First-principles data

compound  symmetry  functional  average distance from the Pb site to its 4 nearest neighbors [Å]
Zn3MgPb2S6  Pm  r2SCAN  2.894
PbCu3O4  Pc  PBEsol  2.221
Sn5GePb4  Cm  r2SCAN  2.883
Pb2Cd3Se3TeS  Cm  HSE06  3.025
PbAg2SiSe2Te2  C2  HSE06  3.125
Zn4PbS2Te3  Cm  HSE06  2.968
Pb2Li4S5O  Cm  HSE06  2.411
Pb2Hg2SeTe3  Cm  r2SCAN  3.167
Zn4Pb3Te7  Cm  HSE06  3.161
HgPb2Se2Te  Cm  PBEsol  3.042
Pb2Hg3CdSi2P8  C2  r2SCAN  2.655